With PBEsol, we obtain for GaInSb (P6_3/mmc, No. 194) (remark: doubtful: the cell and its end members may not have kept one structure) an energy of mixing from In2Sb and Ga2Sb in the P63/mmc structure of 4.842 meV/atom.
Calculations on InGa3Sb2 (P-3m1) with SevenNet-l3i5 (machine-learned potential) (remark: doubtful: the cell and its end members may not have kept one structure) yield an energy of mixing from In2Sb and Ga2Sb in the P63/mmc structure of 7.165 meV/atom.